| Formula | Space group | Case | Functional | Remark | Result |
|---|---|---|---|---|---|
| tetragonal Ag$_{2}$MgSnS$_{4}$ | P$\bar{4}$2m | valence-band holes | r2SCAN + SOC | The undoped crystal's own electrons and holes change the coefficient by 10 μV/K or more up to 10¹⁹ per cm³ at 900 K, and the second set's often at heavier doping and lower temperature too. Those values hang on the gap, and on giving electrons and holes the same relaxation time. r2SCAN usually makes a gap too narrow. HSE06 gives these bands a gap of 1.58 eV | S at carrier concentration 1e+18 cm⁻³ and T = 300 K 594 μV/K; S at carrier concentration 1e+19 cm⁻³ and T = 300 K 399 μV/K; S at carrier concentration 1e+20 cm⁻³ and T = 300 K 218 μV/K; S at carrier concentration 1e+21 cm⁻³ and T = 300 K 96 μV/K |
| tetragonal Zr$_{2}$TiPd$_{4}$Sb$_{4}$ | I$\bar{4}$2m | valence-band holes | HSE06 + SOC | - | S at carrier concentration 1e+18 cm⁻³ and T = 300 K 533 μV/K; S at carrier concentration 1e+19 cm⁻³ and T = 300 K 335 μV/K; S at carrier concentration 1e+20 cm⁻³ and T = 300 K 142 μV/K; S at carrier concentration 1e+21 cm⁻³ and T = 300 K 56 μV/K |
| rhombohedral ScAl$_{2}$CON | R$\bar{3}$m | n-type conduction | HSE06 + SOC | - | S at carrier concentration 1e+18 cm⁻³ and T = 300 K -561 μV/K; S at carrier concentration 1e+19 cm⁻³ and T = 300 K -363 μV/K; S at carrier concentration 1e+20 cm⁻³ and T = 300 K -169 μV/K; S at carrier concentration 1e+21 cm⁻³ and T = 300 K -27 μV/K |
| orthorhombic TiNiGe | Pnma | n-type conduction | HSE06 + SOC | - | S at carrier concentration 1e+18 cm⁻³ and T = 300 K -33 μV/K; S at carrier concentration 1e+19 cm⁻³ and T = 300 K -33 μV/K; S at carrier concentration 1e+20 cm⁻³ and T = 300 K -36 μV/K; S at carrier concentration 1e+21 cm⁻³ and T = 300 K -26 μV/K |
| trigonal In$_{2}$AlF$_{9}$ | P321 | n-type conduction | HSE06 + SOC | - | S at carrier concentration 1e+18 cm⁻³ and T = 300 K -408 μV/K; S at carrier concentration 1e+19 cm⁻³ and T = 300 K -217 μV/K; S at carrier concentration 1e+20 cm⁻³ and T = 300 K -71 μV/K |
| monoclinic CsLiSO$_{3}$·2H$_{2}$O | Cm | n-type conduction | r2SCAN + SOC | - | S at carrier concentration 1e+18 cm⁻³ and T = 300 K -593 μV/K; S at carrier concentration 1e+19 cm⁻³ and T = 300 K -396 μV/K; S at carrier concentration 1e+20 cm⁻³ and T = 300 K -207 μV/K; S at carrier concentration 1e+21 cm⁻³ and T = 300 K -73 μV/K |
| rhombohedral RbPrS$_{2}$ | R$\bar{3}$m | n-type conduction | hybrid DFT (HSE06) | - | S at carrier concentration 1e+18 cm⁻³ and T = 300 K -532 μV/K; S at carrier concentration 1e+19 cm⁻³ and T = 300 K -335 μV/K; S at carrier concentration 1e+20 cm⁻³ and T = 300 K -153 μV/K; S at carrier concentration 1e+21 cm⁻³ and T = 300 K -42 μV/K |
| orthorhombic SiAs$_{2}$ | - | n-type conduction | r2SCAN + SOC | - | S at carrier concentration 1e+18 cm⁻³ and T = 300 K -461 μV/K; S at carrier concentration 1e+19 cm⁻³ and T = 300 K -268 μV/K; S at carrier concentration 1e+20 cm⁻³ and T = 300 K -119 μV/K; S at carrier concentration 1e+21 cm⁻³ and T = 300 K -55 μV/K |
| orthorhombic Li$_{2}$PdO$_{2}$ | Immm | valence-band holes | r2SCAN + SOC | - | S at carrier concentration 1e+18 cm⁻³ and T = 300 K 737 μV/K; S at carrier concentration 1e+19 cm⁻³ and T = 300 K 539 μV/K; S at carrier concentration 1e+20 cm⁻³ and T = 300 K 342 μV/K; S at carrier concentration 1e+21 cm⁻³ and T = 300 K 158 μV/K |
| monoclinic WO(P$_{2}$O$_{7}$) | C2/m | n-type conduction | r2SCAN + SOC | - | S at carrier concentration 1e+18 cm⁻³ and T = 300 K -660 μV/K; S at carrier concentration 1e+19 cm⁻³ and T = 300 K -462 μV/K; S at carrier concentration 1e+20 cm⁻³ and T = 300 K -271 μV/K; S at carrier concentration 1e+21 cm⁻³ and T = 300 K -107 μV/K |
| tetragonal KMgSb | P4/nmm | n-type conduction | r2SCAN + SOC | - | S at carrier concentration 1e+18 cm⁻³ and T = 300 K -379 μV/K; S at carrier concentration 1e+19 cm⁻³ and T = 300 K -191 μV/K; S at carrier concentration 1e+20 cm⁻³ and T = 300 K -64 μV/K; S at carrier concentration 1e+21 cm⁻³ and T = 300 K -47 μV/K |
| K2Au2P2Se6 | C2/m | holes | HSE06 + SOC | - | S at carrier concentration 1e+18 cm⁻³ and T = 300 K 578 μV/K; S at carrier concentration 1e+19 cm⁻³ and T = 300 K 380 μV/K; S at carrier concentration 1e+20 cm⁻³ and T = 300 K 192 μV/K; S at carrier concentration 1e+21 cm⁻³ and T = 300 K 42 μV/K |
| monoclinic SrCuTaS$_{4}$ | P2$_{1}$/m | valence-band holes | r2SCAN + SOC | - | S at carrier concentration 1e+18 cm⁻³ and T = 300 K 649 μV/K; S at carrier concentration 1e+19 cm⁻³ and T = 300 K 451 μV/K; S at carrier concentration 1e+20 cm⁻³ and T = 300 K 258 μV/K; S at carrier concentration 1e+21 cm⁻³ and T = 300 K 102 μV/K |
| triclinic KNaS$_{2}$O$_{7}$ | P$\bar{1}$ | n-type conduction | HSE06 + SOC | - | S at carrier concentration 1e+18 cm⁻³ and T = 300 K -418 μV/K; S at carrier concentration 1e+19 cm⁻³ and T = 300 K -226 μV/K; S at carrier concentration 1e+20 cm⁻³ and T = 300 K -76 μV/K |
| monoclinic In$_{2}$Sn$_{3}$S$_{7}$ | P2$_{1}$/m | n-type conduction | HSE06 + SOC | - | S at carrier concentration 1e+18 cm⁻³ and T = 300 K -515 μV/K; S at carrier concentration 1e+19 cm⁻³ and T = 300 K -320 μV/K; S at carrier concentration 1e+20 cm⁻³ and T = 300 K -149 μV/K; S at carrier concentration 1e+21 cm⁻³ and T = 300 K -42 μV/K |
| orthorhombic BiMgO$_{3}$ | Pnma | valence-band holes | HSE06 + SOC | - | S at carrier concentration 1e+18 cm⁻³ and T = 300 K 7 μV/K; S at carrier concentration 1e+19 cm⁻³ and T = 300 K 9 μV/K; S at carrier concentration 1e+20 cm⁻³ and T = 300 K 21 μV/K; S at carrier concentration 1e+21 cm⁻³ and T = 300 K 48 μV/K |
| RbZn4(BO3)3 | P2/c | holes | r2SCAN + SOC | - | S at carrier concentration 1e+18 cm⁻³ and T = 300 K 744 μV/K; S at carrier concentration 1e+19 cm⁻³ and T = 300 K 546 μV/K; S at carrier concentration 1e+20 cm⁻³ and T = 300 K 347 μV/K; S at carrier concentration 1e+21 cm⁻³ and T = 300 K 146 μV/K |
| monazite-type SrSeO$_{4}$ | - | valence-band holes | r2SCAN + SOC | The holes are so heavy that they may hop rather than move in bands, which the calculation assumes | S at carrier concentration 1e+18 cm⁻³ and T = 300 K 770 μV/K; S at carrier concentration 1e+19 cm⁻³ and T = 300 K 572 μV/K; S at carrier concentration 1e+20 cm⁻³ and T = 300 K 373 μV/K; S at carrier concentration 1e+21 cm⁻³ and T = 300 K 175 μV/K |
| monoclinic C$_{3}$H$_{4}$KN$_{7}$O | P2$_{1}$ | valence-band holes | r2SCAN + SOC | The holes are so heavy that they may hop rather than move in bands, which the calculation assumes | S at carrier concentration 1e+18 cm⁻³ and T = 300 K 726 μV/K; S at carrier concentration 1e+19 cm⁻³ and T = 300 K 528 μV/K; S at carrier concentration 1e+20 cm⁻³ and T = 300 K 330 μV/K; S at carrier concentration 1e+21 cm⁻³ and T = 300 K 134 μV/K |
| CsCl-type CsAu | - | n-type conduction | HSE06 + SOC | - | S at carrier concentration 1e+18 cm⁻³ and T = 300 K -425 μV/K; S at carrier concentration 1e+19 cm⁻³ and T = 300 K -233 μV/K; S at carrier concentration 1e+20 cm⁻³ and T = 300 K -80 μV/K |
| orthorhombic BiCuSe$_{2}$ | Pnma | valence-band holes | r2SCAN + SOC | The undoped crystal's own electrons and holes change the coefficient by 10 μV/K or more up to 10¹⁹ per cm³ at 600 K and up to 10²⁰ at 900 K, and the second set's often at heavier doping and lower temperature too. Those values, of which some even have their sign reversed, hang on the gap, and on giving electrons and holes the same relaxation time. r2SCAN usually makes a gap too narrow. HSE06 gives these bands a gap of 0.75 eV | S at carrier concentration 1e+18 cm⁻³ and T = 300 K 596 μV/K; S at carrier concentration 1e+19 cm⁻³ and T = 300 K 408 μV/K; S at carrier concentration 1e+20 cm⁻³ and T = 300 K 218 μV/K; S at carrier concentration 1e+21 cm⁻³ and T = 300 K 75 μV/K |
| orthorhombic SrInAs | Pnma | valence-band holes | r2SCAN + SOC | The undoped crystal's own electrons and holes change the coefficient by 10 μV/K or more up to 10²⁰ per cm³ at 300 K, up to 10²⁰ at 600 K and up to 10²⁰ at 900 K, and the second set's often at heavier doping and lower temperature too. Those values, of which some even have their sign reversed, hang on the overlap, and on giving electrons and holes the same relaxation time. r2SCAN can close a real gap. HSE06 gives these bands no gap | S at carrier concentration 1e+18 cm⁻³ and T = 300 K -10 μV/K; S at carrier concentration 1e+19 cm⁻³ and T = 300 K -9 μV/K; S at carrier concentration 1e+20 cm⁻³ and T = 300 K -2 μV/K; S at carrier concentration 1e+21 cm⁻³ and T = 300 K 13 μV/K |
| rhombohedral AuInO$_{2}$ | R$\bar{3}$m | n-type conduction | r2SCAN + SOC | The undoped crystal's own electrons and holes change the coefficient by 10 μV/K or more up to 10¹⁸ per cm³ at 300 K, up to 10¹⁹ at 600 K and up to 10²⁰ at 900 K, and the second set's often at heavier doping and lower temperature too. Those values, of which some even have their sign reversed, hang on the gap, and on giving electrons and holes the same relaxation time. r2SCAN usually makes a gap too narrow. HSE06 gives these bands a gap of 0.95 eV | S at carrier concentration 1e+18 cm⁻³ and T = 300 K -194 μV/K; S at carrier concentration 1e+19 cm⁻³ and T = 300 K -198 μV/K; S at carrier concentration 1e+20 cm⁻³ and T = 300 K -62 μV/K |
| Sn2Te5 | C2/m | electrons | HSE06 + SOC | - | S at carrier concentration 1e+18 cm⁻³ and T = 300 K -289 μV/K; S at carrier concentration 1e+19 cm⁻³ and T = 300 K -124 μV/K; S at carrier concentration 1e+20 cm⁻³ and T = 300 K -76 μV/K; S at carrier concentration 1e+21 cm⁻³ and T = 300 K -53 μV/K |